DFT results

Task: estimate the r2SCAN meta-GGA result for In1 Pd1 Th1 [P-62m, No. 189].
Answer: colour parameter L* 80, a* 0.00, b* 5 and C*ab 5

Q: What does r2SCAN meta-GGA give for Nd3BiO4Cl4 [Pmm2] (remark: 4f levels left out)?
A: The formation energy relative to the convex hull is 0.0 meV/atom, the density ρ is 6.26 g cm⁻³ and the ΔEf with SOC is -2.873 eV/atom.

Q: What does r2SCAN meta-GGA give for LaSn3 (lanthanum tristannide) [P63/mmc, No. 194]?
A: The optical absorption per unit volume of a small spherical particle in water between 400 and 700 nm is 13 μm²/μm³ and the optical absorption per unit volume of a small spherical particle in water between 700 and 1350 nm is 3.2 μm²/μm³.

Task: estimate the r2SCAN meta-GGA result for Cu1 In1 [C2/m, No. 12].
Answer: volume 17 Å³/atom